DFT results

We ran r²SCAN+rVV10 on monoclinic Ru2Ta2SiGe (space group Pm, No. 6) and found that its E_f is -0.25 eV per atom. We ran MACE-MPA-0 (machine-learned potential) on tetragonal NiV (space group P4/mmm, No. 123) and found that its E_f is -0.17 eV per atom. We ran MACE-MPA-0 (machine-learned potential) on tetragonal Au4HfMg3 (space group P4/mmm, No. 123) and found that its E_f is -0.57 eV per atom. We ran optB86b-vdW on tetragonal Ga4InHgSe8 (space group P-42m, No. 111) (remark: doubtful: it includes the strain energy of another functional's geometry) and found that its E_f is -0.45 eV per atom. We ran vdW-DF2 on cubic Ir2ZnGe (space group Fm-3m, No. 225) and found that its E_f is -0.03 eV per atom. We ran DFT (r2SCAN) on rhombohedral AlNiSc2O6 (space group R3, No. 146) and found that its E_f is -2.96 eV per atom. We ran DFT (r2SCAN) on RbAgC2N2 (space group R-3m) and found that its E_f is -0.08 eV per atom. We ran WC on Au3Cu (space group P63/mmc) and found that its E_f is -0.01 eV per atom. Experimentally, Au3Cu (phase not stated) has a formation enthalpy of -16.1 kJ/mol (298 K). When HfZrInAl (space group P4mm) is calculated with DFT (PBEsol), the E_f is -0.37 eV per atom. We ran DFT (PBEsol) on tetragonal PdIr4Nb5 (space group P4/mmm, No. 123) and found that its E_f is -0.51 eV per atom. We ran PET-OMat-S (machine-learned potential) on tetragonal PbNiFe2 (space group P4/mmm, No. 123) and found that its E_f is 0.33 eV per atom. When orthorhombic Cu3Ag (space group Pmmn, No. 59) is calculated with SCAN (remark: doubtful: it includes the strain energy of another functional's geometry), the E_f is 0.05 eV per atom. We ran RPA@r²SCAN on tetragonal AgMo4 (space group I4/m, No. 87) and found that its E_f is 0.38 eV per atom. When tetragonal GaPt6W (space group P4/mmm, No. 123) is calculated with DFT (LDA), the E_f is -0.35 eV per atom. When hexagonal YSiGe (space group P6_3/mmc, No. 194) is calculated with PET-OMAD-S (machine-learned potential), the E_f is -0.58 eV per atom. We ran N12 on monoclinic Cr3Ti5C2N2 (space group C2, No. 5) (remark: doubtful: it includes the strain energy of another functional's geometry) and found that its E_f is -0.64 eV per atom.